{"compound": "α-cristobalite SiO2(101) with 4.9 × 10¹⁴ NH2 groups per cm²", "system": "reaction N-H* + SiMe3(NMe2) → N-SiMe3* + HNMe2 (first ligand exchange), A = 1.63 nm² per surface cell", "method": "r2SCAN+rVV10", "remark": "this method missed its lab check on barriers; the surface is metastable, as it has a lower form", "transition-state energy relative to the adsorbed state [eV]": 1.30, "ΔE‡ measured from the infinitely separated reactants [eV]": 0.66, "reverse barrier from the adsorbed products [eV]": 1.50, "ΔE‡_overall, largest rise from any state to a subsequent one, desorption step included [eV]": 1.30}